cubic Ru2LuSb in Fm-3m
functional: r²SCAN
net magnetic moment: 0.00 μB per atom

orthorhombic ScB2C2 in Pbcn
functional: r²SCAN
net magnetic moment: 0.00 μB per atom

hexagonal MoVC2 in P63/mmc
functional: r²SCAN
net magnetic moment: 0.00 μB per atom

trigonal Li2GeF6 in P-31m
functional: r2SCAN+D4
net magnetic moment: 0.00 μB per atom

trigonal AsTeI in P3m1
functional: r2SCAN+D4
net magnetic moment: 0.00 μB per atom

orthorhombic TiHgBaSe4 in Ama2
functional: r²SCAN
net magnetic moment: 0.00 μB per atom

tetragonal WNa4O5 in I4
functional: r²SCAN
net magnetic moment: 0.00 μB per atom

rhombohedral MgScH4 in R-3m
functional: r²SCAN
net magnetic moment: 0.00 μB per atom

cubic MnThNaH6 in F-43m
functional: r²SCAN
net magnetic moment: 0.00 μB per atom

tetragonal AgLiSO4 in I-4
functional: r2SCAN+rVV10
net magnetic moment: 0.00 μB per atom

hexagonal HgXe3 in P63/mmc
functional: r2SCAN+D4
net magnetic moment: 0.00 μB per atom

hexagonal Ba3IrC3N3 in P63/m
functional: r²SCAN
net magnetic moment: 0.00 μB per atom